tetragonal Ti<sub>5</sub>Rh<sub>4</sub>Ga [P4/mmm]; DFT-r2SCAN; unscreened free-electron (Drude) plasma energy: 4.52 eV; minimum Drude plasma frequency over polarization directions: 2.94 eV; energy of the lowest-lying plasmon: 12.37 eV; solar absorptance at zero transmittance: 42 %; luminous transmittance of a 10 nm thick film: 28 %; width of the hyperbolic frequency range: 0.00 eV
V6C2N [P-3m1]; DFT-r2SCAN; unscreened free-electron (Drude) plasma energy: 2.08 eV; minimum Drude plasma frequency over polarization directions: 1.81 eV; energy of the lowest-lying plasmon: 13.37 eV; solar absorptance at zero transmittance: 40 %; luminous transmittance of a 10 nm thick film: 17 %; width of the hyperbolic frequency range: 0.00 eV
monoclinic Ir<sub>2</sub>Al<sub>9</sub> [P2<sub>1</sub>/c]; DFT-r2SCAN; unscreened free-electron (Drude) plasma energy: 3.13 eV; minimum Drude plasma frequency over polarization directions: 2.43 eV; energy of the lowest-lying plasmon: 18.31 eV; solar absorptance at zero transmittance: 43 %; luminous transmittance of a 10 nm thick film: 17 %; width of the hyperbolic frequency range: 0.00 eV
hexagonal LaRh<sub>6</sub>SiAs<sub>3</sub> [P-6m2]; DFT-r2SCAN; unscreened free-electron (Drude) plasma energy: 3.32 eV; energy of the lowest-lying plasmon: 17.93 eV; solar absorptance at zero transmittance: 47 %; luminous transmittance of a 10 nm thick film: 19 %; width of the hyperbolic frequency range: 0.00 eV; interband ε<sub>2</sub> averaged over 800–2500 nm: 24